DFT results

1. NbTiPb2O6 (P4/mmm), neutral missing oxygen atom (next to 2 Nb), 30-site supercell, all Δμ = 0 relative to the elemental phases: GGA-PBEsol E_form 5.23 eV
2. AlGaInAs3 (P3m1), neutral gallium on the aluminum site, 24-site supercell, all Δμ = 0 relative to the elemental phases: PET-MAD-S 1.6 (machine-learned potential) E_form 0.35 eV
3. Zn3CdMg2O6 (P3m1), neutral zinc on the cadmium site, 48-site supercell, all Δμ = 0 relative to the elemental phases: GGA-PBE (remark: doubtful: it includes the strain energy of another functional's geometry) E_form -0.80 eV
4. SnAuNa2 (F-43m), neutral gold on the sodium site (next to 4 Na and 4 Sn), 32-site supercell, all Δμ = 0 relative to the elemental phases: WC (remark: doubtful: it includes the strain energy of another functional's geometry) E_form -0.06 eV
5. zincblende cadmium sulfide, neutral missing sulfur atom, 32-site supercell, μ_S at the S-rich limit: SevenNet-l3i5 (machine-learned potential) E_form 2.93 eV
6. ReMoNbS6, neutral missing sulfur atom (next to 1 Mo and 2 Re) in a sheet, 27-site supercell, all Δμ = 0 relative to the elemental phases: PET-OMAD-S (machine-learned potential) E_form 2.06 eV
7. Ta2NbN3 (P-6), neutral Nb vacancy, 36-atom cell, from the pure elements: MACE-MPA-0 (machine-learned potential) E_form 2.47 eV
8. calcium diantimonide (Cmcm), neutral interstitial oxygen, 30-site supercell, μ_Ca at the Ca-rich limit: SevenNet-l3i5 (machine-learned potential) E_form -2.95 eV
9. MoWNb (P3m1), neutral niobium on the tungsten site, 27-site supercell, all Δμ = 0 relative to the elemental phases: GGA-PBEsol E_form -0.04 eV
10. AlGa3PAs2Sb (P1), neutral P interstitial, 32-atom cell, from the pure elements: PBE+D3 (remark: doubtful: it includes the strain energy of another functional's geometry) E_form 2.64 eV
11. PbGe2SeTe2 (P3m1), neutral selenium on the tellurium site (6-fold site), 24-site supercell, all Δμ = 0 relative to the elemental phases: GGA-PBEsol E_form -0.20 eV
12. germanium disulfide (P4_2/nmc), neutral germanium on the sulfur site, 24-site supercell, μ_S at the S-rich limit: revPBE+D3(BJ) (remark: doubtful: it includes the strain energy of another functional's geometry) E_form 2.69 eV
13. fergusonite yttrium niobate (C2/c), neutral missing yttrium atom, 24-site supercell, all Δμ = 0 relative to the elemental phases: AM05 (remark: doubtful: it includes the strain energy of another functional's geometry) E_form 14.79 eV
14. stannite-type SnCdCu2Te4, neutral missing copper atom, 32-site supercell, all Δμ = 0 relative to the elemental phases: PET-OMat-S (machine-learned potential) E_form 0.32 eV
15. zinc telluride (I-4m2), neutral tellurium on the zinc site, in-plane strain: -1% biaxial, plane: (001), cell size: 32 atoms, μ_Te at the Te-rich limit: WC (remark: doubtful: it includes the strain energy of another functional's geometry) E_form 1.55 eV
16. defect chalcopyrite cadmium gallium telluride (I-4), neutral missing gallium atom (site 2 of 2), 35-site supercell, all Δμ = 0 relative to the elemental phases: GGA-PBE E_form 2.32 eV
17. tetraindium tritelluride (R-3m), neutral interstitial nitrogen, 28-site supercell, μ_Te at the Te-rich limit: PET-MAD-S 1.6 (machine-learned potential) E_form 0.88 eV
18. bütschliite CaK2C2O6, neutral missing potassium atom, 33-site supercell, all Δμ = 0 relative to the elemental phases: r²SCAN E_form 4.48 eV
19. ordered ZnS0.6Se0.4 (Cm), neutral sulfur on the selenium site (site 1 of 2), 30-site supercell, all Δμ = 0 relative to the elemental phases: SevenNet-l3i5 (machine-learned potential) E_form -0.24 eV
20. ordered Ge0.1Si0.9 (R3m), neutral missing silicon atom (site 1 of 9), 30-site supercell, μ_Ge at the Ge-rich limit: LDA (remark: doubtful: it includes the strain energy of another functional's geometry) E_form 3.71 eV
21. Si4CGe3 (R3m), neutral missing silicon atom (site 2 of 4), 32-site supercell, all Δμ = 0 relative to the elemental phases: GGA-PBEsol E_form 1.27 eV
22. monoclinic zirconia (P2_1/c), neutral missing zirconium atom, 24-site supercell, μ_Zr at the Zr-rich limit: GGA-PBEsol E_form 16.70 eV
23. C15 NaPt2 (Fd-3m), neutral O interstitial, 24-atom cell, Pt-rich: GGA-PBE E_form 0.56 eV
24. CuAu-ordered In0.5Ga0.5Sb, neutral indium on the gallium site, 32-site supercell, all Δμ = 0 relative to the elemental phases: LAK (remark: doubtful: it includes the strain energy of another functional's geometry) E_form -0.02 eV
25. α-gallium oxide (R-3c), neutral interstitial lithium, 40-site supercell, μ_O at the O-rich limit: GGA-PBEsol E_form 0.71 eV
26. ZnCdMgTe3 (P3m1), neutral missing cadmium atom, 24-site supercell, all Δμ = 0 relative to the elemental phases: BLYP (remark: doubtful: it includes the strain energy of another functional's geometry) E_form 2.18 eV
27. LiGaS2 (Pna21), neutral S vacancy (site 1 of 2), 32-atom cell, from the pure elements: LDA (remark: doubtful: it includes the strain energy of another functional's geometry) E_form 3.09 eV
28. Zr4MoC5 (R-3m), neutral Mo-on-Zr antisite (site 1 of 2), 30-atom cell, from the pure elements: PET-MAD-S 1.6 (machine-learned potential) E_form 2.09 eV
29. Nb2TaN3 (P-6m2), neutral missing niobium atom, 24-site supercell, all Δμ = 0 relative to the elemental phases: GGA-PBE E_form 3.69 eV
30. sodalite-type tetracalcium trialuminate, neutral missing oxygen atom (4-fold site), 46-site supercell, all Δμ = 0 relative to the elemental phases: LDA (remark: doubtful: it includes the strain energy of another functional's geometry) E_form 5.75 eV
31. ordered Cs0.5K0.5Br (R-3m), neutral interstitial oxygen, 28-site supercell, all Δμ = 0 relative to the elemental phases: revPBE+D3(BJ) (remark: doubtful: it includes the strain energy of another functional's geometry) E_form 0.96 eV
32. ordered Ga0.5Al1.5O3 (Cm), neutral missing aluminum atom (site 3 of 3), 30-site supercell, all Δμ = 0 relative to the elemental phases: MACE-MPA-0 (machine-learned potential) E_form 12.71 eV